- gas-phase dissociative ionization e⁻ + SiF3(Me-amd) → SiF2(Me-amd)⁺ + F + 2 e⁻, Me-amd: N,N'-dimethylacetamidinato: PBE0-D3(BJ)//ωB97X-D3(BJ) (remark: not checked against measurements) 0 K thermochemical threshold energy 11.55 eV
- diamond cubic Si (Fd-3m), interstitial Sc, charge +1, spin 1, about C3v symmetry: HSE06 (remark: the ground state is unsure) total spin population on the Sc atoms 0.56 electrons, total spin population on the Si atoms 1.44 electrons
- amorphous Si3N4 with 4.3 NH2 and 4.3 NH per nm², (benzene)(1,3-cyclohexadiene)ruthenium adsorbed on a full inhibitor layer of acetic acid (bound by AcOH + NH2* → C2H3O2* + NH3; 4.3 per nm²), 1.16 nm² cell, gas at 10 Pa: transition-state theory on rev-vdW-DF2//r²SCAN+rVV10 (remark: not checked against measurements; one patch of a glass that a learned potential made; the slab has a lower form; with estimated vibrations) log10(θ) at adsorption-desorption equilibrium for the intact molecule, 250 °C, reactions ignored -8.0
- CHNH₂* → CNH₂* + H* on the Al-terminated RuAl(100) surface: r²SCAN+rVV10//rev-vdW-DF2 (remark: the same calculation in rev-vdW-DF2 missed its lab check) ETS − EIS, with the adsorbed reactant as initial state 1.16 eV
- the reaction CH3CH2OH* → CH3CH2O* + H* on W(110): rev-vdW-DF2 (remark: not checked against measurements) reaction energy relative to isolated adsorbed species, without coadsorbate interactions -1.52 eV
- amorphous Al₂O₃ with 7.2 OH/nm², reaction O-[C3H9Si]* + MoOCl4 → O-MoOCl3* + [C3H9Si]Cl at a full inhibitor layer of (dimethylamino)trimethylsilane (bound by SiMe3(NMe2) + H* → SiC3H9* + C2H7N; 2.7 per nm²), less one molecule per cell,, 1.11 nm² cell: r²SCAN+rVV10 (remark: not checked against measurements; one patch of a glass that a learned potential made; the slab has a lower form) transition-state energy relative to the separated reactants 0.23 eV, reaction barrier from the adsorbed state 1.06 eV, reaction energy with the products still adsorbed, referenced to the separated reactants -1.24 eV, energy of the separated products relative to the separated reactants -0.67 eV
- α-In₂Se₃-like monolayer In₂S₃, at +4% biaxial strain, relaxed from a polar start, fourfold metal below and sixfold above: HSE06 on r²SCAN+rVV10 geometries (remark: not checked against measurements) out-of-plane 2D polarization (positive upward) -14.16 pC/m, voltage of the top-side vacuum with respect to the bottom-side vacuum -1.600 V
- (2,4-dimethylpentadienyl)(ethylcyclopentadienyl)ruthenium adsorbed on α-cristobalite SiO2(101) with 2.4 OSiMe3 and 2.4 OH per nm², coverage 0.61 per nm², intact: ωB97M-V//r²SCAN+rVV10 (remark: not checked against measurements; distant slab atoms move, so it may depend on the cell's size; one of several forms of this termination) adsorption energy, defined as E(adsorbate/surface) − E(surface) − E(free adsorbate) -0.69 eV